Calculated properties

Calculations on a near-interface C dangling bond backed by three Si, SiO2 on 4H-SiC(11-20) (Δz = 0.9 Å into 4H-SiC from interface 1) with r²SCAN (remark: one site in one model; the same calculation in HSE06 failed its lab check) yield an E(0/-1) − EV in terms of the 4H-SiC valence band edge of 1.49 eV.